r2SCAN+rVV10 predicts that a freestanding ZrO2 membrane with (011) faces and 8 cation layers, derived from the polar oIII polymorph (Pca2_1) (c as the polar axis, uptake of 5 H2O per surface in a 38 Å² cell) (remark: not checked against measurements) has a distance between cation planes 1 and 2, counting from the positively polarised side of 1.638 angstrom, a distance between cation planes 2 and 3, counting from the positively polarised side of 1.860 angstrom, a distance between cation planes 3 and 4, counting from the positively polarised side of 1.795 angstrom, a distance between cation planes 4 and 5, counting from the positively polarised side of 1.821 angstrom, a distance between cation planes 5 and 6, counting from the positively polarised side of 1.802 angstrom and a distance between cation planes 6 and 7, counting from the positively polarised side of 1.779 angstrom.
r2SCAN+rVV10 predicts that a freestanding HfO2 membrane with (011) faces and 8 cation layers, derived from the polar oIII polymorph (Pca2_1) (polar axis along c, 2 O per surface replaced by 2 F each, per 37 Å² cell) (remark: not checked against measurements) has a distance between cation planes 1 and 2, counting from the positively polarised side of 1.666 angstrom, a distance between cation planes 2 and 3, counting from the positively polarised side of 1.825 angstrom, a distance between cation planes 3 and 4, counting from the positively polarised side of 1.788 angstrom, a distance between cation planes 4 and 5, counting from the positively polarised side of 1.793 angstrom, a distance between cation planes 5 and 6, counting from the positively polarised side of 1.789 angstrom and a distance between cation planes 6 and 7, counting from the positively polarised side of 1.776 angstrom.